Compound	Symmetry	Method	Result
Sc4Pd3Au	R-3m, no. 166	DFT (r2SCAN)	mean Bader basin volume (Sc) 10.9 Å³; mean Bader basin volume (Pd) 24.9 Å³; mean Bader basin volume (Au) 27.7 Å³
CsNaRuCl6	C2, no. 5	r²SCAN+rVV10 shifted to the HSE06 gap	refractive index at 589 nm (at 12° from c) 1.79; refractive index at 589 nm (at 14° from a) 1.85; refractive index at 589 nm (along b) 1.91
C5H11N3S	P2_1/c, no. 14	hybrid DFT (HSE06)	calculated band gap 4.0 eV
Pb2TeBr2	P-3m1	r²SCAN+rVV10	electron density of states mass 0.67 m_e; effective density of conduction states at 300 K 1.4e+19 per cm³; distance to the next conduction band 0.72 eV; hole mass 0.92 m_e; hole density of states mass 0.90 m_e; effective density of valence states at 300 K 2.1e+19 per cm³
Ni2MnTe3	P2_1/m, no. 11	r²SCAN+rVV10	states at the Fermi level 0.62 per eV per atom
Ca2AuIn	P4/mmm, no. 123	DFT (r2SCAN)	interband ε2 (3 eV) 7.1; interband ε2 (5 eV) 3.8
MgHfPd4Zn2	P4/mmm, no. 123	DFT (r2SCAN)	shear modulus 27.8 GPa; Young's modulus 78.3 GPa; Poisson ratio 0.41; density 10.2 g/cm³; hydrostatic bulk modulus 145 GPa; universal anisotropy index 18
Ac2H4Te	R-3m, no. 166	DFT (r2SCAN)	formation energy -1.0 eV per atom